First-principles data

linear response in PBEsol run on Pd5SnAs [P4/mmm] finished: electron-phonon coupling constant λ = 0.31